DFT results

non-crystalline InGaZnO4, O atom (bonded to 1 In, 1 Ga and 1 Zn; 2.97 Å from the defect) at an O vacancy holding one H (charge -1; as H on metal; the missing O was bonded to 2 Ga and 2 Zn; nearest metals Zn at 2.0 Å, Ga at 2.0 Å, Zn at 2.0 Å, Ga at 2.4 Å and Zn at 3.3 Å)
functional: HSE06 on r2SCAN geometries
remark: such values missed their lab check; a learned potential made the glass; metals trap two of the electrons, and in HSE06 such forms are almost never as stable as charge +1
C_Q(¹⁷O): 5.09 MHz